Simulation summary

According to r2SCAN, rhombohedral Fe6AlSi [R-3m] has a density of states within about 0.2 eV of the Fermi energy of 0.852 states/eV per atom, a spin polarization near EF of -55.18 % and a largest single-site spin moment (m_max) of 2.579 μ_B.

At the r2SCAN level, cubic Nb6GaBi [Pm-3] (remark: doubtful: the average over energy may be far from the value at the Fermi level itself, and can even change the other way) shows a density of states within about 0.2 eV of the Fermi energy of 1.329 states/eV per atom.